(100)-oriented Bi2RhLa5 surface (Pnma) | r2SCAN+rVV10 | specific surface energy 0.94 J/m2
CsAu2Bi2 (P21/m), (111) surface | r2SCAN+rVV10 | specific surface energy 0.49 J/m2
(111)-oriented Al2Hf3N surface (P4_132) | r²SCAN | specific surface energy 2.02 J/m2
(111)-oriented Al16Pd7Zr6 surface (Fm-3m) | r²SCAN | specific surface energy 1.71 J/m2
(112)-oriented Sn3La6O2 surface (Cmmm) | r²SCAN | specific surface energy 0.71 J/m2
Ta3S4 (P63/m), (11-20) surface | r²SCAN | specific surface energy 0.93 J/m2
(31-1)-oriented LaBa3O4 surface (C2/m) | r²SCAN | specific surface energy 0.44 J/m2
(001)-oriented Mo7Ca8Ba8SeF56 surface (P1) | r2SCAN+U (remark: may be polar) | specific surface energy 0.42 J/m2
(001)-oriented GaPt6Fe5 surface (Immm) | r²SCAN | specific surface energy 2.04 J/m2
FePtSb4 (P2/m), (110) surface | r²SCAN | specific surface energy 0.74 J/m2
(33-1)-oriented ZnMg2Te3 surface (Cc) | r2SCAN+rVV10 | specific surface energy 0.45 J/m2
Ag2SnSe3 (Cc), (010) surface | r2SCAN+rVV10 | specific surface energy 0.59 J/m2
(110)-oriented Hf5Te4 surface (I4/m) | r²SCAN | specific surface energy 0.53 J/m2
thortveitite (Sc2Si2O7) (C2/m), (110) surface | r²SCAN | specific surface energy 1.04 J/m2
(21-30)-oriented Ta3AsTe3 surface (P6_3/m) | r2SCAN+rVV10 | specific surface energy 1.09 J/m2
(20-1)-oriented SnCdCu2TeS3 surface (Cm) | r2SCAN+rVV10 (remark: may be polar) | specific surface energy 0.56 J/m2